First-principles data

Ta substituting for Al at the (112)[1-10] symmetric tilt grain boundary in θ-CuAl2, substituting on the most compressed Al site, one solute atom per 0.83 nm² by r2SCAN (remark: not checked against measurements) => segregation energy E_seg (zero: solute substituting in bulk CuAl₂, negative: bound) 0.46 eV